First-principles data

| formula | case | method | remark | core-level Cu 2p3/2 binding energy (from the Fermi level, calibrated to one measured line) [eV] | core-level Cu 2p3/2 binding-energy shift (relative to the substrate's own line) [eV] |
|---|---|---|---|---|---|
| bare Cu(111) surface | surface Cu atom (bonded to 9 Cu, and to Mo of the adsorbate; 0.1 Å below the adsorbate-free surface's top heavy atom) beside intact adsorbed MoOCl4, adsorption density 1.14 nm⁻² | PBEsol ΔSCF on r2SCAN+rVV10 geometries | its lab check passed, but had no case like this; at best metastable, as a reacted form is lower | 932.80 | -0.01 |